Computed values

Electrons in PrSF in P4/nmm was studied in hybrid DFT (HSE06), where its Seebeck coefficient α for a doping density of 1e+18/cm³ at 900 K equals -526 μV/K, its Seebeck coefficient α for a doping density of 1e+19/cm³ at 900 K equals -329 μV/K and its Seebeck coefficient α for a doping density of 1e+20/cm³ at 900 K equals -148 μV/K.
Pb2Cu(OH)4Cl2 in P4mm was studied in r2SCAN+rVV10, where its NN O–H separation equals 0.97 Å, its NN Cu–O separation equals 1.97 Å, its NN H–Cl separation equals 2.34 Å, its NN Pb–O separation equals 2.45 Å and its NN Cu–Cl separation equals 2.52 Å.
Within r2SCAN+U, monoclinic Ca2 Fe1 Mg1 O12 Si4 in C2 (remark: has imaginary modes; without LO-TO splitting) is found to have a highest phonon wavenumber at q = 0 (without LO–TO splitting) of 1064 cm^-1.
Within r2SCAN+U, rhombohedral Fe1 Mn1 O12 P3 Ti1 in R3c is found to have a phonon cutoff frequency of 1254 cm^-1, a highest Γ-point LO phonon wavenumber of 1254 cm^-1, a ⟨ω_ph⟩ of 487 cm^-1, a Debye temperature θ_D from the average phonon frequency of 933 K, a largest frequency gap in the phonon band structure of 235 cm^-1 and a zero-point energy of 90.5 meV/atom.